* Hg (space group P6₃/mmc), (112̄0)-oriented surface, d_slab = 21.1 Å: r2SCAN+D3(BJ)-ATM surface energy 0.3 J/m²
* WC-type VN: DFT (PBEsol) mean Fermi velocity 2.528 10⁵ m/s
* galena (PbS) (space group Fm3̄m), In_Pb, dopant: In, 6.25%: DFT (PBE) theoretical gap between filled and empty levels 0.000 eV
* In₆PAs₃Sb₂ (space group P3m1), neutral Asᵢ, 36 atoms/cell: WC density of states within about 0.4 eV of the Fermi level 0.427 states/eV per atom
* HgSb₂O₆ (space group P3̄1m): HSE06@PBE theoretical widest gap near the Fermi level 1.954 eV, theoretical gap between filled and empty levels 1.954 eV
* In2AlGaAsSb3 (space group Amm2): DFT (PBEsol) (remark: doubtful) shear modulus (Hill average) 24.44 GPa, Young's modulus (Hill average) 62.97 GPa, Poisson's ratio (Hill average) 0.288, Vickers hardness (empirical estimate) 3.691 GPa, longitudinal speed of sound in a polycrystal 3.946 km/s, transverse speed of sound in a polycrystal 2.153 km/s
* ordered Hg₀.₂₅Zn₀.₇₅Te₀.₂₅Se₀.₇₅ (space group Cm): r2SCAN meta-GGA hole mass (harmonic mean over directions) 0.247 m_e, energy of mixing from HgZn3Se4 and HgZn3Te4 in the Cm structure 16.42 meV/atom
* ordered Sn₀.₇₅Ge₀.₂₅O₂ (space group Immm), Bi_Sn (site 2 of 2), 1 of 6 replaced: HSE06+D3(BJ) (remark: doubtful) theoretical widest gap near the Fermi level 0.960 eV, net spin moment of the cell 0.000 μB, largest spin moment on one atom 0.000 μB